BaPt2Sb2 (C2/m), neutral Pt vacancy (next to 1 Pt and 4 Sb), 40-atom cell, from the pure elements | SevenNet-l3i5 (machine-learned potential) | energy of formation: 0.7 eV
Zn3Se2Te (C222), neutral Zn vacancy (next to 3 Se and 1 Te), 24-atom cell, from the pure elements | hybrid DFT (HSE06) (remark: doubtful: it includes the strain energy of another functional's geometry) | energy of formation: 3.8 eV
hexagonal Co$_{12}$P$_7$Sc$_2$ (P$\bar{6}$) | PBEsol+DMFT | long-time d-shell moment in the paramagnet (maximum over sites): 0.342 μ_B | maximum short-time (τ = 0) d-shell moment: 1.424 μ_B
trigonal GeSeSn$_2$Te$_2$ (P3m1), neutral Se vacancy (next to 3 Ge and 3 Sn), 48-atom cell, from the pure elements | N12 (remark: doubtful: it includes the strain energy of another functional's geometry) | energy of formation: 2.3 eV